Cs3RbNi2O4 (Amm2) / hybrid DFT (HSE06) / mean Rb–neighbor distance (5 nearest neighbors): 3.095 Å
CsRb3Ni2O4 (Amm2) / hybrid DFT (HSE06) / mean Rb–neighbor distance (5 nearest neighbors): 3.011 Å